According to hybrid DFT (HSE06), O-site S (S_O) in monoclinic zirconia in P2_1/c (charge -1, spin 1/2, on the O site with 3 Zr at a mean 2.09 Å, about C1 symmetry, nucleus: Zr with 7 O at 2.06 to 2.30 Å, 5.63 Å from the atom with the most spin) (remark: not checked against measurements) has a quadrupole coupling eQVzz/h of ⁹¹Zr of -25.2 MHz and a field-gradient asymmetry η of 0.31.